Within r²SCAN ΔSCF, an In atom (with a share of the trapped electrons; neighbours O at 2.22, 2.23, 2.23 and 2.33 Å; nearest metal In at 3.33 Å; 3.0 Å from the defect) at interstitial H (charge -1; as a hydroxyl; nearest metals In at 2.5 Å, In at 2.6 Å, In at 2.8 Å, In at 2.9 Å and In at 3.0 Å) in am-In2O3 (remark: not checked against measurements; a learned potential made the glass; it may ionize in a larger cell; metals trap two of the electrons, and in HSE06 such forms are almost never as stable as charge +1; includes a lasting rearrangement of the glass; without the cell's charged background, about 0.2 eV higher per unit of positive charge) is found to have a core-level In 3d binding-energy shift (relative to its element's mean in the defect-free film) of -0.48 eV.
A recoiling Si atom in hexagonal SiC (space group P63mc) (4H stacking, 192-atom box at 0 K, recoil from one of the crystallographically distinct sites, bound to 4 carbon atoms, knock-on direction tilted about 3° from [0001] and 3° from aiming at a bonded neighbour, with the C atom 1.9 Å ahead lying 0.1 Å off the recoil line) was studied in r²SCAN molecular dynamics (remark: not checked against measurements), where its energy stored in the relaxed damage (after a recoil of 61.6 eV) equals 5.95 eV, its energy stored in the relaxed damage (after a recoil of 67.5 eV) equals 17.59 eV and its energy stored in the relaxed damage (after a recoil of 74 eV) equals 17.53 eV.
Interstitial tantalum in cubic Sc2O3 (space group Ia-3) was studied in r²SCAN with HSE06 band edges (remark: a lower state may be missing; spin-orbit coupling matters here, and is left out; less sure for a partly filled d or f shell; the host's gap may be too narrow), where its transition level above valence band (+2/+1) equals 3.76 eV, its transition level below conduction band (+2/+1) equals 1.93 eV, its transition level above valence band (+1/0) equals 4.12 eV, its transition level below conduction band (+1/0) equals 1.57 eV, its transition level above valence band (0/-1) equals 4.92 eV and its transition level below conduction band (0/-1) equals 0.78 eV.
Within PBE0-D3(BJ)/SMD//B3LYP-D4, Si–N bond scission by NH4⁺/HF2⁻ in water for the Si(NH2)(OH)2-NHSiH3 cluster model of silicon nitride (3 extra explicit H2O, [preassociated etchant] = 1 M, associative mechanism) (remark: this method missed its lab check) is found to have a Gibbs energy of the third intermediate relative to the separated reactants (adduct, 25 °C) of 4.0 kJ/mol, a Gibbs energy of the fourth transition state relative to the separated reactants (Si-N breaks, 25 °C) of 10.1 kJ/mol and a Gibbs energy of the product complex relative to the separated reactants (25 °C) of -54.9 kJ/mol.
a pristine Si-O bond near the interface of non-crystalline SiO2 on β-Ga2O3(-201) (1.7 Å into the amorphous SiO2 from interface 1, total charge 0, reaction: Si-O + a free H atom → Si• + H-O) was studied in RPBE (remark: one path at one site in one model; the bonds that change differ from those named; an end point may not be fully relaxed; the path dips below its start; the reactants have a lower arrangement; not checked against measurements), where its energy of the initial state relative to the neutral site alone and a free H atom equals 0.61 eV.
Arsenic substituting for aluminum in AlN (overall spin moment 0 μB when the defect charge is 0, 1 μB when it is -1) was studied in HSE (remark: one charge is never the lowest (negative U); such values missed their lab check), where its emission width at 0 K (hole capture at charge -1) equals 0.54 eV.
Vacancy-assisted yttrium migration in cubic ScAl (space group Pm-3m) (solute Y substituted for Al plus an Al vacancy as the starting pair, whose minimum-energy configuration has Y on the Sc site, rich conditions bounded by the pure elements or by vacancies forming spontaneously, ignoring competing phases) was studied in PBEsol on r²SCAN geometries (remark: the same calculation in r2SCAN missed its lab check; the whole cell distorts, so it may depend on the cell's size; an upper bound; diffusion in real samples may be far faster), where its activation energy of diffusion with equilibrium vacancies (Sc-rich) equals 2.99 eV and its activation energy of diffusion with equilibrium vacancies (Al-rich) equals 3.93 eV.
Randomly placed Ar atoms on Ru sites in hexagonal Ru (space group P63/mmc) (defect-to-lattice-site ratio 6.2:100, frozen ions, orientationally averaged) was studied in r²SCAN + Kubo-Greenwood on PBEsol geometries, where its residual resistivity equals 55.9 μΩ cm and its residual resistivity per defect concentration equals 8.9 μΩ cm per % of sites.
CH2CCH* + O* -> CHCCH* + OH* on Rh (100) was studied in optB88-vdW//rev-vdW-DF2 (remark: the same calculation in rev-vdW-DF2 missed its lab check), where its activation barrier from the separately adsorbed reactants equals 1.08 eV.
aluminum at a Σ7 (321)[-111] symmetrical tilt grain boundary in face-centered cubic iridium (1.21 solute atoms/nm²) was studied in r²SCAN (remark: this method missed its lab check), where its segregation energy from its most stable site in bulk Ir (negative if bound) (most stable site) equals -0.08 eV.
Beryllium substituting for gallium complexed with carbon substituting for oxygen in β-Ga2O3 (charge +3, Ga position with CN 6 and d(Ga–O) = 1.94–2.07 Å, plus O position with CN 4 and d(O–Ga) = 1.87–2.07 Å) was studied in r²SCAN (remark: such values missed their lab check), where its initial-state O 1s binding-energy shift from the perfect crystal (one atom 4.0 Å from the defect's centre) equals 1.02 eV.
An In atom (bonded to 5 O; 3.78 Å from the defect) at an O vacancy holding two H (charge +2; as one H on metal and a hydroxyl; the missing O was bonded to 2 In, 1 Ga and 1 Zn; nearest metals Zn at 1.8 Å, Ga at 1.9 Å, In at 2.8 Å, In at 2.8 Å and In at 3.2 Å) in a-InGaZnO (In:Ga:Zn = 3:2:1) was studied in r²SCAN (remark: not checked against measurements; a learned potential made the glass; without the cell's charged background, about 0.2 eV higher per unit of positive charge; with the core hole its sign may differ), where its initial-state In 1s binding-energy shift (relative to its element's mean in the defect-free film) equals 0.00 eV and its initial-state In 1s binding-energy shift (relative to the same atom without the defect) equals -0.01 eV.
Within a mean-field microkinetic model on optB88-vdW//rev-vdW-DF2 (worse than guessing on published processes), thermal ALD of IrAl on Al/Ir-terminated IrAl(110) from Ir(C2H4)2Cp, then Al(CH3CH(CH2)CH3)3 (doses: 10 Pa for 2 s then 100 Pa for 10 s, with 5 s purges) (remark: this model missed its lab check; the model has no sink for the precursor's carbon, so any that stays limits growth; no growth of IrAl, with solid C favoured; that may be false, as this functional puts deposition too far uphill) is found to have a net Al growth per cycle (400 °C) of 0.011 atoms/nm².
Within DD-PBE0, interstitial hydrogen in amorphous indium silicon oxide (In:Si = 14:1) (Δμ = 0 relative to ½H2, EF = CBM, sample 6 with 152 atoms) (remark: a learned potential made the glass; not checked against measurements; includes a lasting rearrangement of the glass) is found to have a formation energy at the most stable site (charge -1, as a hydroxyl beside two trapped electrons) of 0.15 eV.
the first intermediate in the aqueous cleavage of the Si-O bond of Si(CH3)2-O in the ring Si(CH3)2O(SiH2O) (a cluster model of a low-k organosilicate) by HF with H3O⁺ (3 further explicit waters, etchant at 1 mol/L, its parts already together, associative path; at this point: adduct) was studied in ωB97M-V/SMD//B3LYP-D4, where its Si-O Wiberg bond order (bond to the leaving group) equals 0.60, its intrinsic atomic orbital charge on the central Si equals 1.69 e, its intrinsic atomic orbital charge on the leaving O equals -0.96 e and its Si-F Wiberg bond order (new bond) equals 0.40.
A Zr atom (bonded to 7 O at 2.02 to 2.41 Å; 4.0 Å from the defect's centre; 2.7 Å into the orthorhombic Hf0.5Zr0.5O2 from the electrode's outer plane that the polarization points towards) at Cl on O's site (1.6 Å into the orthorhombic Hf0.5Zr0.5O2 from the electrode's outer plane that the polarization points towards) in a stack of orthorhombic Hf0.5Zr0.5O2 sandwiched between two TiN(111) electrodes was studied in LAK ΔSCF on r²SCAN geometries (remark: atoms' shifts narrowly missed their lab check; one small model of the interface; includes a wider rearrangement of the stack; atoms move off their sites; the stack's own moments are left out; a final state screened by an electron from the metal, up to 1 eV under the poorly screened one; the oxide's binding energies are probably too high), where its difference of the Zr 3d binding energy from that of gaseous ZrF4 (the solid's counted from the Fermi level, and the gas's from the vacuum level) equals -9.15 eV.
the fragmentation Ta(CH3O)4(NH2)(a) → Ta(CH3O)4(a) + NH2(a) on (10-11)-oriented ε-TaN with nitrogen termination was studied in rev-vdW-DF2 (remark: this method missed its lab check; a bond is so stretched that an adsorbate may be little more than its pieces), where its activation barrier from the adsorbed reactant equals 0.65 eV.
A sulfur-on-zinc antisite defect in zinc-blende ZnS (space group F-43m) (overall spin moment 0 μB when the defect charge is 0, 1 μB when it is -1) was studied in r²SCAN, where its mass-weighted displacement ΔQ between the charge states (0/-1) equals 5.45 amu^½ Å and its largest displacement of an atom between the charge states (0/-1) equals 0.67 Å.
Within G0W0@ωB97X-D3(BJ)//ωB97X-D3(BJ), gaseous SiCl2(OiPr) (name: dichloro(isopropoxo)silicon) (remark: not checked against measurements) is found to have a binding energy of occupied level 25 (counted from the highest, with levels of like energy grouped) of 31.6 eV.
wet-etch cleavage of the Si–Sb linkage in Si(OH)3–SbH2 by OH⁻ in aqueous solution, a cluster model for antimony-doped silicon (3 extra explicit H2O, [etchant] = 1 M, associative pathway) was studied in ωB97M-V/SMD//B3LYP-D4 (remark: this method missed its lab check; the change with temperature is unreliable), where its Gibbs energy barrier at 80 °C (largest rise from the reactants or any minimum reached first) equals 52.6 kJ/mol and its log10 of the Eyring rate per bond in s⁻¹ (80 °C, 1 mol/L of etchant) equals 5.1.
Within optB88-vdW on rev-vdW-DF2 geometries, an ordered monolayer of the aminosilane C12H29NSi (O-H* + R-SiMe2(NMe2) → O-SiMe2R* + HNMe2, R = octyl) on Si(111), with one OH on each top Si atom (Γ = 3.13 molecules nm⁻², 2/cell) (remark: this kind of calculation missed its lab check; such changes were mostly too negative; includes a rearrangement of the surface) is found to have a change in work function on coating (the step in the vacuum level, with no band bending) of -0.33 eV.
A C atom (bonded to H, 2 C and Hf; one of 5 alike) of intact adsorbed HfCp(NMe2)3 on clean Si0.5Ge0.5(100)-p(2×2) with buckled dimers (at a coverage of 0.82/nm²) was studied in r²SCAN ΔSCF on r²SCAN+rVV10 geometries (remark: its lab check passed, but had no case like this; one random arrangement of the alloy; partly dissociated, with a bond stretched by over 18%; at best metastable, as a reacted form is lower), where its core-level C 1s binding energy (from the vacuum level of the adsorbate-free surface, calibrated to one measured line) equals 289.83 eV.
Within HSE, iridium substituting for gallium in GaAs (ground-state configuration in each charge state) is found to have a lowest principal value of the elastic dipole (positive if it expands the crystal) (charge +1, Fermi level at the valence band top) of -3.2 eV, a middle principal value of the elastic dipole (positive if it expands the crystal) (charge +1, Fermi level at the valence band top) of -2.8 eV and a highest principal value of the elastic dipole (positive if it expands the crystal) (charge +1, Fermi level at the valence band top) of 3.2 eV.
Within ωB97M-V with measured sublimation enthalpies and rev-vdW-DF2's formation energy of the solid, the reaction Ru(acac)3(g) + Al(CH3)3(g) → RuAl(s) + Hacac(g) + 2 CH3CCC(CH3)O(g) + 3/2 HCHO(g) + 3/2 CH4(g) + 1/2 H2O(g) (Hacac: acetylacetone (enol), acac: acetylacetonate) (remark: this method missed its lab check) is found to have a reaction enthalpy at 298 K of 2.95 eV.
An ordered monolayer of the thiol C6H6S (R-SH → RS* + H*, R = phenyl, H* on a surface anion) on unpassivated (0001) face of hexagonal La2O3 (Γ = 3.74 molecules nm⁻², 2/cell) was studied in r²SCAN+rVV10 on rev-vdW-DF2 geometries (remark: not checked against measurements; includes a rearrangement of the surface), where its reaction energy per molecule (from the uncoated surface and the gas, negative if favourable) equals -1.97 eV.
Within HSE06 on r²SCAN+rVV10 geometries, Zn/Ge co-doped zinc-blende AlN (16.7% Zn and 16.7% Ge, as fractions of cation sites) (cell and ions relaxed to zero stress, single Al32Zn8Ge8N48 SQS cell) (remark: not checked against measurements) is found to have an energy relative to the wurtzite phase of 5.0 meV per formula unit.
the gas-phase formation of Ti(CH3)Cl2I and SiH2ClI from Ti(CH3)Cl3 and SiH2I2 via ligand exchange was studied in transition-state theory with Eckart tunneling on ωB97M-V//ωB97X-D3(BJ) (remark: not checked against measurements), where its log10 of the rate constant in cm³ molecule⁻¹ s⁻¹ (100 °C, high-pressure limit) equals -29.2, its log10 of the rate constant in cm³ molecule⁻¹ s⁻¹ (200 °C, high-pressure limit) equals -26.3, its log10 of the rate constant in cm³ molecule⁻¹ s⁻¹ (300 °C, high-pressure limit) equals -24.4 and its log10 of the rate constant in cm³ molecule⁻¹ s⁻¹ (400 °C, high-pressure limit) equals -23.0.
A Ti atom (in Cl2Ti; bonded to 2 Cl, and to 3 Ta of the surface) of the adsorbed product of the step TiCl3* → TiCl2* + Cl* (earlier: TiCl4 dissociates at its bond to Cl) on bare Ta(110) (coverage 0.81 per nm²) was studied in r²SCAN ΔSCF on r²SCAN+rVV10 geometries (remark: its lab check passed, but had no case like this; may be in another magnetic state; its calibration, in a metal, may not carry over; the product may have lower forms; may include a change of magnetic state; less sure for a transition metal in a compound), where its core-level Ti 2p3/2 binding energy (from the Fermi level, calibrated to one measured line) equals 452.91 eV.
the dissociation of adsorbed HCO into adsorbed CH and O on Si/Ti-terminated C54 TiSi2(131) (a < b < c setting) was studied in RPBE//rev-vdW-DF2, where its activation barrier from the adsorbed reactant equals 1.00 eV.
Within HSE06 on r²SCAN geometries, an extra cobalt atom in a low-density model of amorphous SiO2 (total charge -1, EF halfway between the band edges, sample mean over cells with the metal at each cell's lowest-energy site) (remark: not checked against measurements; the glass is a bond-switching model) is found to have a solution energy (against a free Co atom) of 1.66 eV.
Na on Ca's site next to a vacancy of Ca in CaF2 (space group Fm-3m) (in the lowest form on its migration path) was studied in r²SCAN (remark: the pair may not be bound; an unsure charge correction; not checked against measurements), where its relaxation volume (charge -3, Fermi level at the valence band top) equals 24.0 Å³ and its relaxation volume (charge -3, Fermi level at the conduction band bottom) equals -8.3 Å³.
threefold-coordinated C with one dangling bond and three C neighbours, near the SiO2/diamond(111) interface (0.9 Å into the diamond from interface 1) was studied in TASK (remark: one site in one model; the same calculation in HSE06 failed its lab check on Si and SiC), where its effective correlation energy U (charge 0) equals 2.96 eV.